Computed values

crystal  case  method  remark  lattice thermal conductivity at 300 K with defect scattering from the mass difference only [W m⁻¹ K⁻¹]  lattice thermal conductivity at 300 K with defect scattering from force-constant changes only [W m⁻¹ K⁻¹]
3C-SiC  Pb dopant on a C site, neutral defects at 1e20 cm⁻³  PBEsol (partly with r2SCAN force constants) + T-matrix and Boltzmann transport  the same calculation in r2SCAN missed its lab check  151  267